Simulation summary

rev-vdW-DF2 run on Cd2Ga2O5 (P-3m1, #164), at 2 GPa finished: volume change = -2.415 %
GGA-PBEsol run on BiAlO3 (R3m, #160), at 7.5 GPa finished: volume change = -4.894 %
GGA-PBE run on Bi2MnFeO6 (P4/mmm, #123), at 4 GPa finished: volume change = -2.258 %
GGA-PBE run on Ge2ZrTiO6 (P4/mmm), at 4 GPa finished: volume change = -2.301 %
GGA-PBE run on NaLiNbO2 (P3m1, #156), at 10 GPa finished: volume change = -12.04 %
GGA-PBEsol run on In3Ga2AlAsN5 (P3m1, #156), at 2 GPa finished: volume change = -1.508 %
PBE+D3(BJ) run on WSSe (P-6m2), at 3 GPa finished: volume change = -4.594 %
GGA-PBE run on ordered Ni2Si0.25Ge0.75 (P-6m2, #187), at 4 GPa finished: volume change = -2.108 %
GGA-PBEsol run on Ti2CoAl3 (P4mm), at 5 GPa finished: volume change = -3.563 %
GGA-PBEsol run on PbZrO2Se (P4/mmm, #123), at 5 GPa finished: volume change = -4.283 %
rVV10 run on AlB3N4 (R3m, #160), at 1 GPa finished: volume change = -3.051 %
GGA-PBEsol run on rhombohedral ScCuO2, at 3 GPa finished: volume change = -2.025 %